Calculated properties

At the r2SCAN level, MoZrSc₂O₈ in Cmmm, No. 65 shows a shortest Mo–O bond length of 1.91 angstrom, a shortest Zr–O bond length of 2.03 angstrom and a shortest Sc–O bond length of 2.04 angstrom.